When a freestanding sheet of MoVS4 in Pmma (3 monolayers) is calculated with PBE+D3(BJ), the mean NN distance is 2.352 angstrom, the vertical distance between the top and bottom atoms is 14.86 angstrom and the average layer spacing d_avg is 5.891 angstrom. We ran GGA-PBE on the (100) surface of InGa2P2As in Imm2 (6.1 Å film) and found that its mean NN distance is 2.421 angstrom, its slab thickness between the outermost nuclei is 4.761 angstrom and its shortest interatomic distance is 2.351 angstrom. When the (111) surface of cubic Ag2O in Pn-3m (10.9 Å film) is calculated with r2SCAN meta-GGA, the mean NN distance is 2.059 angstrom, the slab thickness between the outermost nuclei is 9.557 angstrom and the shortest interatomic distance is 2.028 angstrom. When Cd2HgSeTe2 (11-20) in P3m1 (9.0 Å thick film) is calculated with r2SCAN meta-GGA, the mean NN distance is 2.698 angstrom, the slab thickness between the outermost nuclei is 7.562 angstrom and the shortest interatomic distance is 2.589 angstrom. When C54 TiGe2 (001) (8.7 Å thick film) is calculated with GGA-PBEsol, the mean NN distance is 2.613 angstrom, the slab thickness between the outermost nuclei is 6.778 angstrom and the shortest interatomic distance is 2.561 angstrom. We ran GGA-PBEsol on Si2CGe (010) in Cm (5.1 Å thick film) and found that its mean NN distance is 1.997 angstrom, its slab thickness between the outermost nuclei is 4.575 angstrom and its shortest interatomic distance is 1.794 angstrom. We ran GGA-PBE on hcp Co (10-10) (13.0 Å thick film) and found that its mean NN distance is 2.450 angstrom, its slab thickness between the outermost nuclei is 11.34 angstrom and its shortest interatomic distance is 2.421 angstrom. When a freestanding sheet of RuOCl2 in Immm (3 monolayers) is calculated with PBE+D3(BJ), the mean NN distance is 2.113 angstrom, the vertical distance between the top and bottom atoms is 14.59 angstrom and the average layer spacing d_avg is 5.682 angstrom. We ran GGA-PBEsol on PdSb2 (001) in C2/c (12.0 Å thick film) and found that its mean NN distance is 2.641 angstrom, its slab thickness between the outermost nuclei is 10.36 angstrom and its shortest interatomic distance is 2.582 angstrom. We ran r2SCAN meta-GGA on LiCoAs (001) in P4/nmm (12.1 Å thick film) and found that its mean NN distance is 2.440 angstrom, its slab thickness between the outermost nuclei is 9.950 angstrom and its shortest interatomic distance is 2.317 angstrom. We ran r2SCAN meta-GGA on GaAlS3 (001) in C2/m (20.3 Å thick film) and found that its mean NN distance is 2.270 angstrom and its slab thickness between the outermost nuclei is 19.23 angstrom. We ran GGA-PBE on InGaPAs (11-20) in P3m1 (8.3 Å thick film) and found that its mean NN distance is 2.437 angstrom, its slab thickness between the outermost nuclei is 6.691 angstrom and its shortest interatomic distance is 2.325 angstrom. When a sheet of 2H-NbS2 in P63/mmc (2 layers) is calculated with PBE+D3(BJ), the mean NN distance is 2.467 angstrom, the vertical distance between the top and bottom atoms is 9.129 angstrom and the average layer spacing d_avg is 5.994 angstrom. When the (110) surface of fluorite-type Al2Cu in Fm-3m (10.2 Å film) is calculated with GGA-PBE, the mean NN distance is 2.502 angstrom, the slab thickness between the outermost nuclei is 8.234 angstrom and the shortest interatomic distance is 2.492 angstrom. We ran r2SCAN meta-GGA on HfReSi (10-10) in P-62m (12.0 Å thick film) and found that its mean NN distance is 2.558 angstrom, its slab thickness between the outermost nuclei is 10.55 angstrom and its shortest interatomic distance is 2.419 angstrom. When ordered MgS0.5Te0.5 (010) in Cm (10.8 Å thick film) is calculated with GGA-PBE, the mean NN distance is 2.516 angstrom, the slab thickness between the outermost nuclei is 9.476 angstrom and the shortest interatomic distance is 2.368 angstrom.